When intermetallic SrMg₂Bi₂ (P3̄m1) is calculated with r2SCAN+rVV10, the field gradient Vzz (Sr) is -0.43 ×10²¹ V/m², the field gradient's asymmetry (Sr) is 0.00, the quadrupole coupling size (Sr) is 3.14 MHz, the highest NQR line (Sr) is 0.523 MHz, the field gradient Vzz (Mg) is -0.058 ×10²¹ V/m² and the field gradient's asymmetry (Mg) is 0.00.
We ran r2SCAN meta-GGA on intermetallic Ti₂Pd₉Cu (P4/mmm) and found that its field gradient Vzz (Ti) is -0.06 ×10²¹ V/m², its field gradient's asymmetry (Ti) is 0.00, its quadrupole coupling size (Ti) is 0.362 MHz, its highest NQR line (Ti) is 0.078 MHz, its field gradient Vzz (Cu) is 0.84 ×10²¹ V/m² and its field gradient's asymmetry (Cu) is 0.00.
We ran r2SCAN+U on K₂CuCr₂O₈·2H₂O (P1̄) and found that its field gradient Vzz (K) is -0.66 ×10²¹ V/m², its field gradient's asymmetry (K) is 0.73, its quadrupole coupling size (K) is 0.956 MHz, its highest NQR line (K) is 0.519 MHz, its field gradient Vzz (Cu) is -19.0 ×10²¹ V/m² and its field gradient's asymmetry (Cu) is 0.06.
When CaAgTaS4 (Cmcm) is calculated with r2SCAN+rVV10, the field gradient Vzz (Ag) is -3.43 ×10²¹ V/m², the field gradient's asymmetry (Ag) is 0.61, the field gradient Vzz (Ca) is 0.70 ×10²¹ V/m², the field gradient's asymmetry (Ca) is 0.45, the quadrupole coupling size (Ca) is 0.688 MHz and the highest NQR line (Ca) is 0.144 MHz.
We ran r2SCAN+rVV10 on thallium strontium telluride (Tl₂SrTe₂) (R3̄m) and found that its field gradient Vzz (Tl) is -1.20 ×10²¹ V/m², its field gradient's asymmetry (Tl) is 0.00, its field gradient Vzz (Sr) is 0.32 ×10²¹ V/m², its field gradient's asymmetry (Sr) is 0.00, its quadrupole coupling size (Sr) is 2.40 MHz and its highest NQR line (Sr) is 0.399 MHz.
We ran r2SCAN meta-GGA on BiC₂Sc₄Zn (P6̄m2) and found that its field gradient Vzz (Bi) is -78.9 ×10²¹ V/m², its field gradient's asymmetry (Bi) is 0.00, its quadrupole coupling size (Bi) is 805 MHz and its highest NQR line (Bi) is 134 MHz.
When Co3Ni2Rh (Fddd) is calculated with r2SCAN meta-GGA, the field gradient Vzz (Ni) is -0.93 ×10²¹ V/m², the field gradient's asymmetry (Ni) is 0.76, the quadrupole coupling size (Ni) is 3.63 MHz, the highest NQR line (Ni) is 1.98 MHz, the field gradient Vzz (Rh) is -1.05 ×10²¹ V/m² and the field gradient's asymmetry (Rh) is 0.29.
We ran r2SCAN+rVV10 on CsFSe₂Th (P2₁/m) and found that its field gradient Vzz (Cs) is 1.62 ×10²¹ V/m², its field gradient's asymmetry (Cs) is 0.86, its quadrupole coupling size (Cs) is 0.134 MHz, its highest NQR line (Cs) is 0.026 MHz, its field gradient Vzz (Th) is 19.0 ×10²¹ V/m² and its field gradient's asymmetry (Th) is 0.99.